## excess Mo atom in non-crystalline SrTiO3, charge +2, mean over cells' lowest sites
r2SCAN meta-GGA results
remark: this method missed its lab check; a learned potential made the glass; charge or spin leaves the guest in some cells
distance from Mo to its nearest atom: 2.01 Å

## excess Mo atom in borophosphosilicate glass with B/Si = 3/14 and P/Si = 2/14, charge +3, mean over cells' lowest sites
r2SCAN meta-GGA results
remark: this method missed its lab check; the glass is a bond-switching model
distance from Mo to its nearest atom: 2.03 Å